Calculated properties

According to GGA-PBEsol, a two-dimensional (2D) nanosheet of Sr2ZnO2I2 [I4/mmm, #139] (layer number N = 1) has an ionization potential (IP) of 5.20 eV.

At the HSE12s level, BaTiAsPO8 [P3, #143] shows a computed band gap of 4.90 eV.